O in C2/m; DFT-LDA; lowest zone-center optical phonon frequency (negative if imaginary) 48.47 cm-1
Br2O2Pb4S in C2/m; r²SCAN; lowest zone-center optical phonon frequency (negative if imaginary) 43.73 cm-1; average electronic part of the relative permittivity 6.122; direction-averaged n(0) 2.474
Zn2La2CuAgP4 in Cm; GGA-PBEsol; lowest zone-center optical phonon frequency (negative if imaginary) 71.70 cm-1
Hf2Se4SnTe2 in P3m1; rVV10; lowest zone-center optical phonon frequency (negative if imaginary) 13.97 cm-1
Cu2SrTe2 in I4/mmm, -1.2% [100] uniaxial strain; PET-MAD-S 1.6+D3(BJ) (machine-learned potential); lowest zone-center optical phonon frequency (negative if imaginary) 54.09 cm-1
CdCl3Fr in Pm-3m; GGA-PBEsol; lowest zone-center optical phonon frequency (negative if imaginary) 45.78 cm-1; average electronic part of the relative permittivity 3.695; direction-averaged n(0) 1.922; birefringence (ne − no) 0.000
Bi2Se5 in C2/m; GFN1-xTB (tight binding); lowest zone-center optical phonon frequency (negative if imaginary) -51.92 cm-1
CdS in P42/mnm; GGA-PBEsol; lowest zone-center optical phonon frequency (negative if imaginary) 18.44 cm-1
AgF6Sb in R-3, at a pressure of 6 GPa; PBEsol+D3(BJ); lowest zone-center optical phonon frequency (negative if imaginary) 53.71 cm-1
W2IrPt in I4/mmm; GGA-PBEsol; lowest zone-center optical phonon frequency (negative if imaginary) 104.7 cm-1; ρph(300 K) in the ab plane 11.82 micro-ohm cm; ρph(300 K) along c 23.33 micro-ohm cm; electron-phonon coupling constant λ 0.641; conduction-electron mean free path at 300 K 8.403 nm
ZrSn3SSe7 in P3m1; optB88-vdW; lowest zone-center optical phonon frequency (negative if imaginary) 15.18 cm-1
CdMgS3Sn in P3m1, under biaxial strain of -0.5% in the (11-20) plane; r²SCAN; lowest zone-center optical phonon frequency (negative if imaginary) 56.01 cm-1
AlGa3N3As in Cm, on the lattice of AlGa3N3P; SevenNet-0 (machine-learned potential); lowest zone-center optical phonon frequency (negative if imaginary) 66.14 cm-1
Au2LaSn2 in I4/mmm; r²SCAN; lowest zone-center optical phonon frequency (negative if imaginary) -41.71 cm-1
IrNi3Ta2 in R-3m; GGA-PBEsol; lowest zone-center optical phonon frequency (negative if imaginary) -26.11 cm-1
KNaLi2Se2 in P4mm; PET-MAD-S 1.6 (machine-learned potential); lowest zone-center optical phonon frequency (negative if imaginary) 85.82 cm-1
In2MgS2SeTe in P1; SevenNet-0 (machine-learned potential); lowest zone-center optical phonon frequency (negative if imaginary) 61.87 cm-1
CaFe2Si2 in I4/mmm, -2% uniaxial strain along [100]; PET-OMat-S (machine-learned potential); lowest zone-center optical phonon frequency (negative if imaginary) 186.6 cm-1
AsRhSe in P213; r²SCAN+D3(BJ)-ATM; lowest zone-center optical phonon frequency (negative if imaginary) 129.5 cm-1; average electronic part of the relative permittivity 18.54; direction-averaged n(0) 4.306; birefringence (ne − no) 0.000
GaLaLi2O4 in I-42m; r²SCAN; lowest zone-center optical phonon frequency (negative if imaginary) 163.8 cm-1; average electronic part of the relative permittivity 3.760; direction-averaged n(0) 1.939; birefringence (ne − no) 0.014
zinc-blende BeS in F-43m, +2% biaxial strain in the (110) plane; WC; lowest zone-center optical phonon frequency (negative if imaginary) 535.7 cm-1
Cu2HgLaSi in I4mm, constrained to the LaZn2HgSi lattice; r²SCAN; lowest zone-center optical phonon frequency (negative if imaginary) 43.30 cm-1
Co4Si4TaZr in Cmmm, (001)-plane biaxial strain: +1.6%, cell clamped out of plane; GGA-PBEsol; lowest zone-center optical phonon frequency (negative if imaginary) 98.28 cm-1
Al2P4SnZn in I-42m; HSE; lowest zone-center optical phonon frequency (negative if imaginary) 106.5 cm-1
EuFeCoP2 in I-4m2; r²SCAN; lowest zone-center optical phonon frequency (negative if imaginary) 106.0 cm-1
AsBaHHg in P4/nmm; HSE03 (remark: doubtful: it relaxed to a cell whose proportions differ from the given one's by over 8%); lowest zone-center optical phonon frequency (negative if imaginary) 13.77 cm-1
Cd3Zn3SeTe5 in P3m1, +2% uniaxial strain along [0001]; HSE; lowest zone-center optical phonon frequency (negative if imaginary) 21.92 cm-1
STe5Zn6 in Cm, (001)-plane biaxial strain: +2%, cell clamped out of plane; r²SCAN+D3(BJ); lowest zone-center optical phonon frequency (negative if imaginary) 36.83 cm-1
Li4CuNI2 in Immm; DFT-LDA; lowest zone-center optical phonon frequency (negative if imaginary) 56.52 cm-1
Br6Rb2Ti in I4/m; r²SCAN; lowest zone-center optical phonon frequency (negative if imaginary) 18.64 cm-1; average electronic part of the relative permittivity 3.711; direction-averaged n(0) 1.926
Mn3Mo in Immm; GGA-PBEsol; lowest zone-center optical phonon frequency (negative if imaginary) 142.3 cm-1
LaO4Sb in I41/a; HISS; lowest zone-center optical phonon frequency (negative if imaginary) 94.02 cm-1